Calculated properties

Compound, Symmetry, Case, Theory, Energy relative to the unstrained cell [meV/atom], Shear stress [GPa]
NbVGa6, C2/m, +4.5% shear strain between [100] and [010], MACE-MPA-0 (machine-learned potential), 7.616, 3.523